LuScAl2O6 (Fm-3m) was studied in PW91, where its harmonic mean of the directional hole effective masses equals 0.682 m0.

Within DFT-PBE, NaLuTi2O6 (Amm2) (at 5 GPa) is found to have a harmonic mean of the directional hole effective masses of 1.491 m0.

Within optB88-vdW, SnGeSi2O8 (Cmmm) (-0.8% biaxial strain in the (001) plane) is found to have a harmonic mean of the directional hole effective masses of 1.423 m0.

Within DFT-PBE, Ba2BiNbO6 (I4/m) is found to have a harmonic mean of the directional hole effective masses of 0.376 m0.

AlGe2TaO6 (Fm-3m) was studied in mBJ, where its harmonic mean of the directional hole effective masses equals 0.513 m0.

GaAl2N3 (P3m1) was studied in DFT (LDA), where its harmonic mean of the directional hole effective masses equals 0.704 m0.

Within DFT-PBE, SiGe (C2/m) (-1.5% biaxial strain in the (100) plane) is found to have a harmonic mean of the directional hole effective masses of 0.142 m0, an elastic strain energy of 5.613 meV atom⁻¹ and a half-trace of the in-plane stress tensor (compression negative) of -2.730 GPa.

TiO2 (P6_222) (-2% biaxial strain in the (10-10) plane) was studied in DFT-PBE (remark: doubtful), where its harmonic mean of the directional hole effective masses equals 1.611 m0. In experiments on unstrained TiO2 (anatase, I41/amd), the hole mass is 0.8 m_e.

A 2D sheet of SnS (+0.75% biaxial strain in its plane) was studied in DFT (LDA), where its harmonic mean of the directional hole effective masses equals 0.167 m0.

W3MoSe8 (Imm2) (+3% uniaxial strain along [001]) was studied in rev-vdW-DF2, where its harmonic mean of the directional hole effective masses equals 0.840 m0.

Pb2ZrTiO6 (P4/mmm) (on the lattice of Ba2ZrTiO6) was studied in DFT-PBEsol, where its harmonic mean of the directional hole effective masses equals 0.451 m0.

SrGa2Se4 (Cccm) (+2.4% biaxial strain in the (010) plane) was studied in GLLB-SC, where its harmonic mean of the directional hole effective masses equals 0.774 m0.

Ga5InN6 (R3) was studied in DFT-PBE, where its harmonic mean of the directional hole effective masses equals 0.387 m0.

Within DFT-PBE, cubic perovskite KTaO3 (-1.5% uniaxial strain along [111]) (remark: doubtful) is found to have a harmonic mean of the directional hole effective masses of 1.515 m0.

Pb3ZrTi2O9 (P4/mmm) was studied in DFT-PBE, where its harmonic mean of the directional hole effective masses equals 1.647 m0.

SrPbTiSnO6 (Pmm2) (+3% biaxial strain in the (001) plane) was studied in DFT (LDA), where its harmonic mean of the directional hole effective masses equals 0.773 m0 and its half-trace of the in-plane stress tensor (compression negative) equals 8.802 GPa.

Within PBE+D3(BJ), KLaSn2O6 (P4/mmm) (+3% uniaxial strain along [001]) (remark: doubtful) is found to have a harmonic mean of the directional hole effective masses of 1.991 m0.

Within DFT (LDA), MgAl2SnO6 (R32) is found to have a harmonic mean of the directional hole effective masses of 0.692 m0.

ZrTi3O8 (C222) (+0.8% biaxial strain in the (010) plane) was studied in PW91 (remark: doubtful), where its harmonic mean of the directional hole effective masses equals 2.428 m0.

Ga3AlN4 (Pm) (-2.25% biaxial strain in the (001) plane) was studied in PBE+D3(BJ), where its harmonic mean of the directional hole effective masses equals 0.545 m0.

Within DFT (LDA), CdMgSSe (P3m1) (+0.5% uniaxial strain along [1-100]) is found to have a harmonic mean of the directional hole effective masses of 0.391 m0, an elastic strain energy of 0.086 meV atom⁻¹ and a tension-positive uniaxial stress of 0.226 GPa.

Within DFT-PBE, Li2TaNbO6 (P4/m) (at 6 GPa) is found to have a harmonic mean of the directional hole effective masses of 1.803 m0.

MgCaZnO3 (P3m1) was studied in DFT-PBE (remark: doubtful), where its harmonic mean of the directional hole effective masses equals 1.290 m0.

CaBaH4 (P-6m2) was studied in PBE+D3(BJ), where its harmonic mean of the directional hole effective masses equals 0.299 m0.

Na4AuCuP2 (C2/m) (+3% biaxial strain in the (100) plane) was studied in DFT-PBE, where its harmonic mean of the directional hole effective masses equals 0.485 m0, its elastic strain energy equals 5.750 meV atom⁻¹ and its half-trace of the in-plane stress tensor (compression negative) equals 1.446 GPa.

Y2TaNbO8 (C2) was studied in DFT-PBEsol, where its harmonic mean of the directional hole effective masses equals 1.799 m0, its Voigt–Reuss–Hill shear modulus equals 72.90 GPa, its Young's modulus E in the Hill approximation equals 189.8 GPa, its Poisson's ratio (Hill) equals 0.302 and its longitudinal sound speed in the polycrystalline material equals 6.218 km s⁻¹.

Within DFT (r2SCAN), BaSnHf2O6 (Pmm2) (+1.6% biaxial strain in the (001) plane, other dimensions held) (remark: doubtful) is found to have a harmonic mean of the directional hole effective masses of 2.216 m0.

Within DFT-PBEsol, InAl4Sb5 (Cm) is found to have a harmonic mean of the directional hole effective masses of 0.159 m0.

Within rev-vdW-DF2, SnSSe (C2/m) is found to have a harmonic mean of the directional hole effective masses of 0.708 m0.

Within DFT (LDA), WMoS2Se2 (Pm) is found to have a harmonic mean of the directional hole effective masses of 0.801 m0.

CsRbClI (P4mm) (-3.6% biaxial strain in the (001) plane) was studied in DFT (LDA) (remark: doubtful), where its harmonic mean of the directional hole effective masses equals 1.109 m0.

K2IBr (P4/mmm) was studied in DFT (LDA) (remark: doubtful), where its harmonic mean of the directional hole effective masses equals 0.894 m0.